DFT results

PBE predicts that TiMo in No. 221 has an atomic volume of 15.9 Å³/atom. bond-order (force field) gives CdZnTe2 in R3m (at 2 GPa) a lowest optical phonon frequency at Γ (imaginary shown as negative) of 61.99 1/cm. PBEsol predicts that ZrWMo2N4 in No. 164 has an a of 2.878 Å, a length of lattice vector c of 11.53 Å, a mass per unit volume of 10.50 g/cm3 and an average distance from each atom to its closest neighbor of 2.170 Å. LDA predicts that InAlNSb in No. 160 has a K_0 of 76 GPa. PBE predicts that Pb2ZrTiO6 in No. 99 (uniaxially strained by +1% along [110]) has a calculated bandgap energy of 2.40 eV. PBEsol gives Na2PdC2 in No. 164 (-1.2% equibiaxial strain in (0001)) (remark: doubtful) a reciprocal of the direction-averaged inverse hole effective mass of 0.750 m_e. PET-OMat-S (machine-learned potential) predicts that ZrV3Si4 in Pmm2 (remark: doubtful: it relaxed to a cell whose proportions differ from the given one's by over 8%) has a formation enthalpy of -0.32 eV atom⁻¹. HSEsol gives a 2D slab of BiSbSTe2 a calculated minimum direct band gap of 1.326 eV. revTPSS predicts that Sn2ZrTiO6 in No. 99 (remark: doubtful) has a CBM effective mass of 0.88 m_e. PBE predicts that Sn4SSe3 in No. 6 (remark: doubtful) has a reciprocal of the direction-averaged inverse hole effective mass of 0.392 m_e. r2SCAN+rVV10 gives ThFe2 in No. 227 (P = 9 GPa) a magnetic moment per atom of 1.16 Bohr magnetons per atom. r2SCAN predicts that GeSnO4 in No. 186 has an atomic volume of 24.6 Å³/atom. PBE gives Ba2SnTiO6 in Fm-3m (-1% biaxial strain in the (001) plane) a mass per unit volume of 6.561 g/cm3, an average distance from each atom to its closest neighbor of 2.173 Å, a minimum distance from O to its nearest neighbors of 1.975 Å, a largest O–ligand distance in the first coordination shell of 2.115 Å and a lattice strain Δd/d_0 of the (001) planes of 0.722 %. SCAN gives W4S5Se3 in No. 6 (ordered Pm structure with 55% unlike-atom pairs) (remark: doubtful: it includes the strain energy of another functional's geometry) a ΔE relative to the Pm ordered structure (35% unlike pairs) of -7.184 meV atom⁻¹. LDA predicts that ScGaAlInO6 in No. 146 (uniaxially strained by +1.5% along [0001]) (remark: without LO-TO splitting) has a highest optical phonon frequency at Γ of 680 1/cm. PBE gives PtCu5Al6 in No. 47 a formation enthalpy of -0.32 eV atom⁻¹. LDA gives In3PAsSb in Cm (remark: doubtful: it includes the strain energy of another functional's geometry) a formation enthalpy of -0.15 eV atom⁻¹. PBEsol predicts that hcp La in P63/mmc has an average DOS within approximately ±0.2 eV of the Fermi level of 1.752 states/eV per atom. WC gives MgZnO2 in No. 156 (remark: doubtful: it includes the strain energy of another functional's geometry) a total-energy difference E − E_Cm of 1.15 meV atom⁻¹. LDA predicts that Co3NiSi4 in No. 146 (-1% equibiaxial strain in (11-20)) has an average DOS within approximately ±0.2 eV of the Fermi level of 0.376 states/eV per atom, an energy relative to the unstrained structure of 2.901 meV atom⁻¹ and a mean in-plane normal stress in the tension-positive convention of -4.557 GPa. PBE+D3 predicts that Cu2SnF6 in No. 162 (remark: doubtful) has an average DOS within approximately ±0.2 eV of the Fermi level of 0.390 states/eV per atom and a spin polarization near E_F of -76.39 %. MACE-MPA-0 (machine-learned potential) gives CsCrS2 in R-3m an atomic volume of 22.9 Å³/atom. Measurements on unstrained MnAu2 (I4/mmm) find a saturation moment per atom of 1.16 μB (in a saturating field, field-induced ferromagnetic state, above 20 kOe). PBEsol predicts that MnAu2 in No. 139 (+0.8% equibiaxial strain in (001)) has a magnetic moment per atom of 1.33 Bohr magnetons per atom. vdW-DF-cx predicts that TaTiB2 in No. 166 has an average DOS within approximately ±0.2 eV of the Fermi level of 0.367 states/eV per atom and an average Fermi velocity of 6.549 10⁵ m/s.